First-principles data

formula & space group & theory & field gradient Vzz (Sr) [×10²¹ V/m²] & field gradient's asymmetry (Sr) & quadrupole coupling size (Sr) [MHz] & highest NQR line (Sr) [MHz] & field gradient Vzz (Mg) [×10²¹ V/m²] & field gradient's asymmetry (Mg) \\
\hline
SrMgFe(PO4)2 & P-1 & r²SCAN+U & -7.97 & 0.76 & 58.8 & 9.32 & -2.03 & 0.05 \\